Simulation summary

CaF2 (Pnma), Mg on Ca's site by r2SCAN with HSE06 band edges (remark: further charges may be stable) => luminescence band width at 300 K for capture of an electron by the defect with charge +1 1.04 eV
2H-tungsten diselenide, vacancy on the W sublattice (V_W) by HSE06 => luminescence band width at 300 K for capture of an electron by the defect with charge 0 0.16 eV
ilmenite-type lithium niobate, N-for-O substitution (N_O) by r2SCAN with HSE06 band edges (remark: further charges may be stable) => luminescence band width at 300 K for capture of an electron by the defect with charge 0 0.75 eV
Sr₃(BO₃)P (P6₃/mmc), C-for-P substitution (C_P) by r2SCAN with HSE06 band edges => emission linewidth at 300 K for hole capture by the -1 charge state 0.44 eV
cristobalite-like GeSe2 (I-42d), As on Ge's site by DD-RSH-CAM => emission linewidth at 300 K for hole capture by the 0 charge state 0.45 eV
2H-silver aluminate, vacancy on the Al sublattice (V_Al) by r2SCAN with HSE06 band edges (remark: further charges may be stable) => luminescence band width at 300 K for capture of an electron by the defect with charge -2 0.37 eV
sulfur hexafluoride (C2/m), vacancy on the F sublattice (V_F), atomic position 4i: 0.07, 0, 0.29 by r2SCAN+rVV10 with HSE06 band edges => luminescence band width at 300 K for capture of an electron by the defect with charge +1 1.12 eV
Mg₂HfO₄ (C2/m), Mg-on-Hf antisite defect (Mg_Hf) by r2SCAN with HSE06 band edges (remark: further charges may be stable) => luminescence band width at 300 K for capture of an electron by the defect with charge -1 0.75 eV